r²SCAN+rVV10 gives one HF molecule in amorphous SiO2 of low density (at one cell's bottleneck, in a ring of 9 Si and 9 O atoms, centred 2.56 Å from the nearest atom of the undisturbed glass, closest contact H to O 2.08 Å, at the transition state) (remark: the glass is a bond-switching model; a lower path may be missing) a net AIM charge on the molecule of -0.03 e, an intramolecular bond distance of 0.937 Å, a displacement of the most displaced atom of the amorphous host of 0.14 Å and a distortion energy of the glass matrix of 0.10 eV.

r²SCAN+rVV10 predicts that one H2O molecule in organosilicate glass (SiCOH) with two methyl groups to three Si (modelled as Si27C18O45H54) (at one cell's bottleneck, centred 1.61 Å from the nearest atom of the undisturbed glass, closest contact H to O 2.07 Å, at the transition state) (remark: the glass is a bond-switching model; a lower path may be missing) has a net AIM charge on the molecule of -0.01 e, a maximum bond length in the molecule of 0.971 Å, a displacement of the most displaced atom of the amorphous host of 1.06 Å and a distortion energy of the glass matrix of 0.16 eV.